Calculated properties

Within hybrid DFT (HSE06), Sc3AlN4 (scandium aluminum nitride) (space group I4/mmm) (at 2.5 GPa) is found to have a calculated energy band gap of 1.38 eV.
SnGeSi (space group P-3m1) was studied in hybrid DFT (HSE06) (remark: doubtful), where its calculated energy band gap equals 0.21 eV.